Within r²SCAN, Ni substituting for Al at the Σ3 (111)[1-10] symmetric tilt grain boundary in CsCl-type RuAl (GB solute coverage = 1.62 atoms nm⁻²) (remark: not checked against measurements) is found to have a segregation energy relative to the equivalent site in bulk RuAl (negative if bound), most stable site of -0.32 eV.